Simulation summary

At the HSE06 level, near-interface O vacancy in SiO2/Si(001) (3.1 Å from interface 2 in a-SiO2, coordinated by 2 Si) (remark: one site in one model; one charge is only metastable; its rebonding leaves an atom further out short of a bond; the defect moves or rebonds away from this site; this method missed its lab check) shows a (0/-1) charge transition level above the Si VBM of 2.83 eV, a distance of the (0/-1) trap level below EC of Si of -1.70 eV, a (0/-1) charge transition level above the VBM of amorphous SiO2 of 6.64 eV, an EC − Et (0/-1, a-SiO2) of 0.84 eV, a (0/-2) charge transition level above the Si VBM of 2.56 eV and a distance of the (0/-2) trap level below EC of Si of -1.44 eV.

According to LC-ωPBE-D3(BJ)/SMD//B3LYP-D4, the aqueous cleavage of the Si-O bond of SiH(CH3)2-OSiH3 (a cluster model of a silylated oxide or low-k film) by water (3 further explicit waters, in pure water, direct path with no adduct) (remark: this method missed its lab check) has a free energy of the pre-reaction complex with respect to the isolated reactants at 25 °C of 22.8 kJ/mol, a transition-state free energy relative to infinitely separated reactants at 25 °C (new Si–O bond forms as old Si–O bond breaks, with 4 H transfers) of 118.5 kJ/mol and a Gibbs free energy change from the separated reactants to the product complex at 25 °C of 30.0 kJ/mol.

At the DD-PBE0 on HSE06 geometries level, the C–Zn complex (CO–ZnGa) in β-gallium sesquioxide in C2/m, no. 12 (charge 0, spin 1/2, on the Ga site with 4 O at a mean 1.84 Å and the O site with 3 Ga at a mean 1.87 Å, about C1 symmetry, nucleus: Ga with 4 O at 1.92 to 2.18 Å and 1 C at 2.00 Å, 2.0 Å from the atom with the most spin) shows a ⁶⁹Ga nuclear quadrupole coupling eQV_zz/h of -42.1 MHz and a Voronoi atomic spin population ρ of 0.003 electrons.

At the PBEsol on HSE06 geometries level, a W atom occupying a Ga lattice site (WGa) in zinc-blende gallium monoarsenide (charge +1, spin 1, about Td symmetry, nucleus: W with 4 As at 2.46 Å, part of the defect and with the most spin) (remark: transition-metal guests' couplings missed their lab check; much of the isotropic part may be the PAW potential's error; the PAW potential made test molecules' isotropic parts too large; the orbital term is left out, and may be large; the isotropic part lacks core polarization) shows a tungsten-183 isotropic HFCC of -24.7 MHz.

According to PBEsol, a single zirconium atom on the (100) face of palladium has a nearest-neighbour distance to Pd at the preferred adsorption site of 2.45 Å, an adatom height at the lowest-energy site, relative to the outermost atom of the clean surface of 1.47 Å, a Bader charge in the most favourable adsorption site of 1.43 e and an adatom local spin magnetic moment, magnitude, by Hirshfeld analysis at the energetically most favorable site of 0.00 μB.

According to RPBE on r2SCAN geometries, W diffusing by the vacancy mechanism in zirconium(IV) carbide in Fm-3m, no. 225 (substitutional on the Zr site, paired with a Zr vacancy, chemical potentials limited by the elemental phases or spontaneous vacancy formation, competing compounds neglected) (remark: the same calculation in r2SCAN missed its lab check; a lower path may be missing; diffusion in real samples may be far faster) has an activation energy of diffusion with equilibrium vacancies, Zr-rich of 11.53 eV and an activation energy of diffusion with equilibrium vacancies, C-rich of 10.65 eV.

At the PBEsol level, a single Rh adatom on Zn(0001) (remark: the same calculation in r2SCAN+rVV10 missed its lab check on barriers; the adatom is partly embedded, or the surface buckles under it) shows a lowest-barrier direction's hop activation energy of 0.377 eV.

According to PBEsol ΔSCF on HSE06 geometries, a Hf atom (bonded to 2 F at 1.92 to 2.14 Å and 4 O at 1.95 to 2.25 Å; bonded to the added F; 0.9 Å into the orthorhombic Hf0.5Zr0.5O2 from the interface) at an O vacancy with added 2 F (charge 0; at the interface) in a stack of interface model of orthorhombic Hf0.5Zr0.5O2(100) on a-SiO2 (remark: atoms' shifts narrowly missed their lab check; one small model of the interface; the alloy is an ordered stand-in; the frozen core made Hf's shifts 21% too large in test molecules) has a defect-induced shift in the Hf 4f binding energy of the same atom of -0.06 eV, an initial-state component of the Hf 4f CLS vs. the same atom in the defect-free cell of -0.25 eV and a screening part of the defect-induced Hf 4f core-level shift (same atom, with vs. without the defect) of 0.19 eV.

According to r2SCAN+rVV10, the band of the rock of CH3 bonded to Si (mixed with the antisymmetric Si-C stretch of CH3 bonded to Si; the 3rd highest in wavenumber of 3 such; 2 modes per cell) at the reacting site after the step SiMe3(NMe2) → SiMe3* + NMe2* on pristine Au(111) (cell covering 1.2 square nanometres) (remark: not checked against measurements; the real surface's full reconstruction is left out; the product may have lower forms) has an IIR per cell (E ⊥ surface) of 0.0 km/mol.

At the r2SCAN+rVV10 level, wz-GaN:Li,Ti with 12.5% Li and 25% Ti as percentages of all cation sites (zero stress, one Ga30Ti12Li6N48 SQS supercell, coherent switching path through the planar layered-hexagonal structure) shows a mean anion displacement relative to the cations of 1.159 Å and a path-averaged Z* per anion of -3.03 e.

At the r2SCAN molecular dynamics level, the recoil ejection of O from the surface of fluorinated (-111) surface of monoclinic HfO2 with 18.3 fluorine atoms per square nanometer (momentum imparted along the outward normal to O lying 2.94 Å below the uppermost atom and held to the surface by 4 O-Hf bonds, 1.31 nm² surface cell at 0 K) (remark: not checked against measurements; it probably has to squeeze past another atom) shows a minimum recoil energy for ejection of 18.6 eV and a ratio of threshold recoil energy to frozen-atom removal energy of 1.93.

At the rev-vdW-DF2 level, SiI3CH2CHCH2 adsorbed on Co/Si-terminated CoSi2(110) shows a ΔE_ZPE,ads of 0.03 eV, a Bader net charge Q_ads of -1.12 e, an adsorption-induced work function shift Δφ for a surface area of 1.21 nm² per adsorbate of -0.55 eV and a highest harmonic wavenumber of the adsorbate of 2962 cm⁻¹.

At the transition-state theory with Eckart tunneling on r2SCAN-D4//ωB97X-D3(BJ) level, the gas-phase ligand exchange ReF6 + AlI3 → ReF5I + AlFI2 (remark: not checked against measurements; overstated, as the saddle lies below the reactants; strong spin-orbit coupling is left out) shows a log10 k at 100 °C (high-pressure limit, k in cm³ molecule⁻¹ s⁻¹) of -15.3, a log10 k at 200 °C (high-pressure limit, k in cm³ molecule⁻¹ s⁻¹) of -15.4, a log10 k at 300 °C (high-pressure limit, k in cm³ molecule⁻¹ s⁻¹) of -15.4 and a log10 k at 400 °C (high-pressure limit, k in cm³ molecule⁻¹ s⁻¹) of -15.4.

According to r2SCAN+rVV10, an antiparallel bilayer of MgCl2 on GaS with its upper layer shifted 5/12 of the cell's long diagonal from AbbA AcB stacking (stacking written bottom first, anion sites capitalized, strained to a common cell, AbbA BaC stacking sits at 1/3) (remark: not checked against measurements) has an E − E(AbbA BaC) of 6.15 meV per unit cell, a vertical separation between the closest atomic planes of neighboring layers of 3.241 Å and a ΔV (top vacuum − bottom vacuum) of 82.3 mV.

According to PBEsol on HSE06 geometries, a Cd atom occupying a Ga lattice site (CdGa) in wurtzite gallium mononitride (charge 0, spin 1/2, about Cs symmetry, nucleus: N with 3 Ga at 1.94 to 1.95 Å and 1 Cd at 2.26 Å, with the most spin) has an a_iso(¹⁴N) of 7.83 MHz, a ¹⁴N dipolar HFCC A_dip (A∥ = A_iso + 2A_dip) of 12.2 MHz, an e²Qq/h (¹⁴N) of 1.12 MHz and a Voronoi atomic spin population ρ of 0.258 electrons.

At the r2SCAN-D4/SMD//B3LYP-D4 with no outer waters level, the aqueous conversion of [Hf(C6H5O3)(OH)3(H2O)] (distorted octahedral, singlet, ligand bound by 1 carbonyl O and 1 phenolic O) to [Hf(C6H5O3)(OH)3] (trigonal bipyramidal, singlet, ligand bound by 1 carbonyl O and 1 phenolic O) (balanced by liquid water; ligand, in any protonation state: maltolate) (remark: not checked against measurements) shows a standard Gibbs free energy change at 25 °C of 16.5 kJ/mol.

According to r2SCAN + T-matrix and Boltzmann transport, a Hf atom occupying a Si lattice site (HfSi) in beta-trisilicon tetranitride (-2 charge state, 1 × 10²⁰ defects per cm³, excluding scattering by free carriers, isotropic average) (remark: this method missed its lab check on dopants that give free carriers; the defect's scattering is probably a little low; this method makes the pure crystal's conductivity far too high) has a 1/κ_defective − 1/κ_pristine at room temperature of 16 m K/kW.

At the PBEsol on HSE06 geometries level, a Tc atom occupying an Al lattice site (TcAl) in 2H-aluminium nitride (charge -1, spin 5/2, about C3v symmetry, nucleus: N with 4 Al at 1.89 to 1.90 Å, 3.16 Å from the atom with the most spin) shows an a_iso(¹⁴N) of 2.72 MHz, a ¹⁴N dipolar HFCC A_dip (A∥ = A_iso + 2A_dip) of 0.37 MHz, an e²Qq/h (¹⁴N) of -0.04 MHz and a Voronoi atomic spin population ρ of 0.037 electrons.

According to G0W0@ωB97X-D3(BJ)//ωB97X-D3(BJ), gaseous TaF4(OiPr) (name: tetrafluoro(isopropoxo)tantalum) (remark: not checked against measurements) has an ionization energy of occupied level 19, counted from the highest, degenerate levels grouped of 25.6 eV, an ionization energy of occupied level 20, counted from the highest, degenerate levels grouped of 32.0 eV, an ionization energy of occupied level 21, counted from the highest, degenerate levels grouped of 35.7 eV and an ionization energy of occupied level 22, counted from the highest, degenerate levels grouped of 36.4 eV.

At the r2SCAN with a full core hole level, an O atom (of a hydroxyl; neighbours Ga at 2.06 Å (which has 5 O), Zn at 2.14 Å (5 O), In at 2.17 Å (6 O); H at 0.964 Å; 0.96 Å from the defect) at interstitial H (charge +1; as a hydroxyl; nearest metals Ga at 2.3 Å, In at 2.5 Å, Ga at 2.5 Å, Zn at 2.6 Å and Ga at 2.7 Å) in amorphous InGaZnO4 (cooled at 270 K/ps) (1 eV broadening, energy scale calibrated to ZnO's measured peak) (remark: not checked against measurements; a learned potential made the glass) shows a σ_peak (O K-edge absorption, 1st of 3 peaks) of 1.61 Mb, a peak absorption cross section at the oxygen K edge (2nd peak out of 3) of 0.79 Mb and a peak absorption cross section σ_peak at the oxygen K edge (3rd peak out of 3) of 0.63 Mb.

According to PBEsol with a finer k-mesh on r2SCAN+rVV10 geometries, a shorted FeCAP made of (001)-oriented Pca21 ZrO2 and (111)-oriented, titanium-terminated TiN electrodes (8 cation planes thick, rock-salt TiN strained to fit the film, abrupt single-domain model, polarization counted from cubic fluorite, with 1/2 O removed and 1/2 F added for each outermost cation at its top interface, at the top electrode) (remark: the same calculation in r2SCAN+rVV10 missed its lab check; a band edge is near the Fermi level in r2SCAN+rVV10, so carriers may spill into the film; electrons in the film probably pin an interface's barrier; includes any change in the interface's bonding) has a change in electron barrier height on polarisation reversal (pointing away from the electrode minus towards it) of 0.04 eV.

According to r²SCAN, an O atom (bonded to 3 Ga; 2.71 Å from the defect) at interstitial H (charge -1; as H on metal; nearest metals Ga at 1.6 Å, In at 2.5 Å, Ga at 2.7 Å, Ga at 2.8 Å and In at 3.5 Å) in amorphous In-Ga oxide (In:Ga = 1:2) (remark: such values missed their lab check; a learned potential made the glass; usually not the lowest form at this charge; includes a lasting rearrangement of the glass) has a ¹⁷O quadrupolar coupling constant C_Q of 5.12 MHz and an EFG asymmetry parameter η of 0.51.

According to optB88-vdW//rev-vdW-DF2, the reaction of adsorbed IrF6 with adsorbed H to give adsorbed IrF5 and adsorbed HF on Ir(211) pre-covered with 5.5 H atoms per nm² (1.09 nm² of surface per periodic cell) (remark: the same calculation in rev-vdW-DF2 missed its lab check on clean surfaces' barriers; only an estimate, as no saddle converged; it binds differently on the clean surface; the clean surface's value is doubtful) has a change in transition-state energy from the clean surface, with both energies relative to the gas of 0.93 eV.

According to rev-vdW-DF2, the band of the C-H stretch of CH3 bonded to three Mo (the higher in wavenumber of 2 such; one mode per cell) at the reacting site after the step Pt(MeCp)Me3 → Pt(MeCp)Me2* + Me* on pristine Mo(110) (cell covering 1.1 square nanometres) (remark: other bonds also changed, which the equation doesn't show; the product may have lower forms) has a mean length of the bonds involved in the stretch of 1.110 Å.

At the rev-vdW-DF2 level, the band of the Si-O stretch of O bonded to Si and Sn (mixed with the Sn-O stretch of O bonded to Si and Sn; one mode per cell) at the reacting site after the step Sn-O-H* + HfCl4 → Sn-O-HfCl3* + HCl (earlier: SnCl4 binds at O-H and loses Cl as HCl, then H2O replaces the grafted group's Cl with OH, releasing HCl (three times)) on (101) surface of α-cristobalite SiO2 with 4.9 Q³ silanols/nm² (cell covering 1.6 square nanometres) (remark: not checked against measurements; the product may have lower forms) shows an IIR per cell (E ⊥ surface) of 230 km/mol.

According to rev-vdW-DF2, Rh_6/m-ZrO2(-111) (clean surface) (most stable cluster geometry obtained, surface reaction not included) (remark: the same calculation in r2SCAN+rVV10 missed its lab check) has a formation energy per metal atom (reference: bulk metal) of 1.86 eV, a per-atom atomization energy of the supported cluster, to free atoms and the bare surface of 4.25 eV, an E_frag (4 + 2 atoms, fragments adsorbed) of 1.94 eV and an E_frag (3 + 3 atoms, fragments adsorbed) of 3.15 eV.

According to transition-state theory on HSE06-D3(BJ)//r2SCAN+rVV10, the etch step (*Ge)2(*GeH)Ge(SH) + HF(g) → (*Ge)(*GeH)GeF(SH) + *GeH (HF breaking the Ge-Ge back bond) on one-SH-one-H-per-dimer Ge(100)-(2×1) with all SH on the same side of the row (the site Ge atom begins bonded to S at 2.26 Å and to Ge at 2.45, 2.46, 2.50 Å, 1.28 nm² lateral cell) (remark: r2SCAN+rVV10 missed its lab check on barriers; a lower path may exist) has a common logarithm of the reaction frequency per free site in s⁻¹ at 25 °C, gas supplied at 1 Torr of -24.3, a common logarithm of the reaction frequency per free site in s⁻¹ at 250 °C, gas supplied at 1 Torr of -12.7, a common logarithm of the reaction frequency per free site in s⁻¹ at 600 °C, gas supplied at 1 Torr of -6.4, a log10 of the surface reaction rate constant in s⁻¹ at 25 °C, from the adsorbed state of -21.3, a log10 of the surface reaction rate constant in s⁻¹ at 250 °C, from the adsorbed state of -6.8 and a log10 of the surface reaction rate constant in s⁻¹ at 600 °C, from the adsorbed state of 0.9.

At the harmonic transition-state theory on RPBE//rev-vdW-DF2 level, the reaction SiH3N(CH3)2* → N(CH3)2* + SiH3* on Si-terminated PtSi(011) (axes b < a < c) precovered with 3.8 CH2CHCH2 per nm² (1.58 nm² of surface per periodic cell) (remark: may be too fast, as any rise to the separated fragments isn't counted; the reactant is unbound in this method, so this means little) shows a log10(kf/s⁻¹) at 200 °C of -4.4, a log10(kf/s⁻¹) at 300 °C of -1.9 and a log10(kf/s⁻¹) at 400 °C of -0.2.

At the HSE06 (relaxed in HSE06) level, interstitial H in non-crystalline In-Si oxide of metal ratio In:Si = 5:1 (Δμ = 0 relative to ½H2, EF = CBM, sample 6 with 155 atoms) (remark: a learned potential made the glass; not checked against measurements) shows a formation energy E^f[X^q] of the lowest-energy site, q = +1 of -1.53 eV and an E_form at the most stable site (q = -1, hydride only for q = -1) of 0.65 eV.

At the LAK on r2SCAN geometries level, an O atom (bonded to 2 Ga and 1 Zn at 1.85 to 1.89 Å) in amorphous multicomponent oxide with In, Ga and Zn cations in a mole ratio of 1:2:1 (sample 7, generated by quenching, no defect introduced) (remark: such values missed their lab check; a learned potential made the glass) shows a ¹⁷O quadrupolar coupling constant C_Q of 4.79 MHz.

At the r2SCAN ΔSCF on r2SCAN+rVV10 geometries level, an O atom (bonded to 3 Ta of the surface) of adsorbed atomic O on bare Ta(110) surface (0.81 nm⁻² coverage) (remark: not checked against measurements) shows an O 1s BE shift from O with 2 bonded H neighbors in H2O vapor (WF of the adsorbate-free surface added) of -4.39 eV, an O 1s binding-energy shift excluding final-state relaxation, with the pre-adsorption surface work function added (reference: O bonded to 2 H in gas-phase H2O) of 1.43 eV and a final-state (FS) term of the O 1s CLS (ref. O bound to 2 H in H2O gas, adsorbate-free surface WF added) of -5.82 eV.

According to RPBE on r2SCAN geometries, a Mn atom occupying a Si lattice site (MnSi) in trinickel silicide in Pm-3m, no. 221 (remark: not checked against measurements) has a solution energy of Mn relative to bulk Mn and bulk Si of 1.60 eV.